Calculated properties

compound & space group & case & theory & result \\
\hline
ordered Mg$_{0.5}$Zn$_{0.5}$O & P3m1, no. 156 & (11$\bar{2}$0) facet, 8.2 Å thick & PBE0@PBE & EA 3.06 eV \\
L12 Pt$_{3}$V & - & (111) facet, 9.0 Å thick & PBE & nearest-neighbor distance averaged over all atoms 2.640 Å; distance between the top and bottom atomic planes of the slab 6.810 Å; separation of the closest pair of atoms 2.594 Å \\
FeCo & - & thin film exposing the (010) face, roughly 10 Å in thickness, corresponding to a {110} face of the cubic parent & PBEsol & electron work function 5.02 eV \\
hexagonal lanthana & - & (0001) facet, 18.1 Å thick & PBE & ionization potential 5.44 eV \\
NbTa$_{5}$N$_{6}$ & P$\bar{6}$2m, no. 189 & - & MACE-MPA-0 (machine-learned potential) & bulk modulus B$_{0}$ 353 GPa \\
GaInSSe & Cm, no. 8 & two-dimensional (2D) nanosheet, 1 ML & PBEsol+D3(BJ) & computed bandgap energy 1.90 eV \\
GaAl3N2As2 & R3m & neutral As-on-Al antisite (site 3 of 3), 32-atom cell, from the pure elements & PBEsol & defect formation energy 2.69 eV \\
elemental silver & - & thin film exposing the (0001) face, ~7 Å thick, outermost Ag replaced by Ni & PBE & nearest-neighbor distance averaged over all atoms 2.684 Å; thickness between the outermost atoms 4.166 Å; d$_{NN}$ between a substituted site and the rest of the film 2.684 Å \\